First-principles data

According to r²SCAN+rVV10 and r²SCAN, Sr2B2S5 (P1) (remark: signs depend on the cell's orientation) has a piezoelectric polarisation per unit strain, e21 of -0.10 C m⁻², a piezoelectric polarisation per unit strain, e22 of 0.03 C m⁻², a piezoelectric polarisation per unit strain, e23 of 0.03 C m⁻², a piezoelectric polarisation per unit strain, e24 of -0.05 C m⁻², a piezoelectric polarisation per unit strain, e25 of -0.02 C m⁻² and a piezoelectric polarisation per unit strain, e26 of -0.01 C m⁻².

At the DFT (r2SCAN) level, Ag3BiS3 (R3c) (remark: signs depend on the cell's orientation) shows a piezoelectric polarisation per unit strain, e15 of -0.27 C m⁻², a piezoelectric polarisation per unit strain, e22 of -0.33 C m⁻², a piezoelectric polarisation per unit strain, e31 of -0.31 C m⁻² and a piezoelectric polarisation per unit strain, e33 of -0.83 C m⁻².

At the DFT (r2SCAN) level, ordered ZnSn0.5Si0.5P2 (I-4) (remark: signs depend on the cell's orientation) shows a piezoelectric polarisation per unit strain, e14 of -0.01 C m⁻², a piezoelectric polarisation per unit strain, e15 of -0.01 C m⁻², a piezoelectric polarisation per unit strain, e31 of -0.03 C m⁻² and a piezoelectric polarisation per unit strain, e36 of 0.03 C m⁻².

At the r²SCAN+rVV10 and r²SCAN level, MgCd2Te3 (Cc) (remark: signs depend on the cell's orientation) shows a piezoelectric polarisation per unit strain, e31 of 0.07 C m⁻², a piezoelectric polarisation per unit strain, e32 of 0.06 C m⁻², a piezoelectric polarisation per unit strain, e33 of -0.13 C m⁻² and a piezoelectric polarisation per unit strain, e35 of 0.00 C m⁻².

According to r²SCAN+U and HSE06, CaGe2VO7 (C2) (remark: signs depend on the cell's orientation) has a piezoelectric polarisation per unit strain, e14 of 1.25 C m⁻², a piezoelectric polarisation per unit strain, e16 of 0.11 C m⁻², a piezoelectric polarisation per unit strain, e21 of -0.10 C m⁻², a piezoelectric polarisation per unit strain, e22 of -0.48 C m⁻², a piezoelectric polarisation per unit strain, e23 of -0.58 C m⁻² and a piezoelectric polarisation per unit strain, e25 of 0.25 C m⁻².

At the DFT (r2SCAN) level, CaMg2Al2N4 (Cm) (remark: signs depend on the cell's orientation) shows a piezoelectric polarisation per unit strain, e11 of 0.97 C m⁻², a piezoelectric polarisation per unit strain, e12 of -0.35 C m⁻², a piezoelectric polarisation per unit strain, e13 of -0.73 C m⁻², a piezoelectric polarisation per unit strain, e15 of -0.70 C m⁻², a piezoelectric polarisation per unit strain, e24 of -0.32 C m⁻² and a piezoelectric polarisation per unit strain, e26 of 0.15 C m⁻².

According to DFT (r2SCAN), Sr5(BO3)3Cl (C2221) (remark: signs depend on the cell's orientation) has a piezoelectric polarisation per unit strain, e14 of -0.05 C m⁻², a piezoelectric polarisation per unit strain, e25 of -0.56 C m⁻² and a piezoelectric polarisation per unit strain, e36 of 0.09 C m⁻².

According to r²SCAN and HSE06, SrIrTeO6 (P312) (remark: signs depend on the cell's orientation) has a piezoelectric polarisation per unit strain, e14 of -0.04 C m⁻² and a piezoelectric polarisation per unit strain, e22 of -0.10 C m⁻².

According to r²SCAN+rVV10 and r²SCAN, chalcopyrite ZnSiSb2 (remark: signs depend on the cell's orientation) has a piezoelectric polarisation per unit strain, e14 of -0.03 C m⁻² and a piezoelectric polarisation per unit strain, e36 of -0.11 C m⁻².

According to DFT (r2SCAN), chalcopyrite zinc germanium phosphide (remark: signs depend on the cell's orientation) has a piezoelectric polarisation per unit strain, e14 of -0.05 C m⁻² and a piezoelectric polarisation per unit strain, e36 of -0.10 C m⁻².

At the r²SCAN and HSE06 level, IrTa(PO4)3 (P1) (remark: signs depend on the cell's orientation) shows a piezoelectric polarisation per unit strain, e11 of 0.07 C m⁻², a piezoelectric polarisation per unit strain, e12 of -0.35 C m⁻², a piezoelectric polarisation per unit strain, e13 of -0.14 C m⁻², a piezoelectric polarisation per unit strain, e14 of -0.09 C m⁻², a piezoelectric polarisation per unit strain, e15 of -0.31 C m⁻² and a piezoelectric polarisation per unit strain, e16 of 0.24 C m⁻².

At the r²SCAN+U and HSE06 level, SrCoAsO6 (P312) (remark: signs depend on the cell's orientation) shows a piezoelectric polarisation per unit strain, e14 of -0.04 C m⁻² and a piezoelectric polarisation per unit strain, e22 of -0.09 C m⁻².